DFT results

KHCO2 [Cmcm] by DFT (r2SCAN) -> elastic stiffness constant C44 9.6 GPa, elastic stiffness constant C55 7.9 GPa, elastic stiffness constant C66 13.8 GPa
ZrCrB [P4/nmm] by DFT (r2SCAN) -> elastic stiffness constant C11 232 GPa, elastic stiffness constant C12 183 GPa, elastic stiffness constant C13 104 GPa, elastic stiffness constant C33 327 GPa, elastic stiffness constant C44 151 GPa, elastic stiffness constant C66 133 GPa